Task: estimate the rev-vdW-DF2 result for AlCl3 adsorbed on Mo(111).
Answer: smallest bond length between Al of the adsorbate and Mo of the surface 2.67 Å, smallest bond length between Cl of the adsorbate and Mo of the surface 2.46 Å and adsorbate Al–Cl bond length 2.35 Å